Computed values

NiFeTiSi₂ (I4̄m2) by r²SCAN → mass per unit volume 5.693 g cm⁻³, average distance from each atom to its closest neighbor 2.336 Å, cell length a 3.637 Å, c-axis length 9.637 Å, ⟨dNN⟩ (Ti site, 16-fold coordination) 2.916 Å
AuAsTe₄ (C2/m) by HSE → softest optical mode frequency at q = 0 (negative if unstable) -32.87 cm-1